We ran PBEsol on the titanium vanadium oxide TiVO$_4$ (space group I$\bar{4}$m2, #119) (+1.2% uniaxial strain along [001]) and found that its density of states within about 0.2 eV of the Fermi energy is 0.536 states/eV per atom, its DOS spin polarization near E$_F$ is 95.58 % and its maximum local spin moment is 0.944 μ_B.
We ran PBEsol on AsGeNPb (space group P3m1, #156) (remark: doubtful: it includes the strain energy of another functional's geometry) and found that its formation energy per atom is 0.17 eV per atom.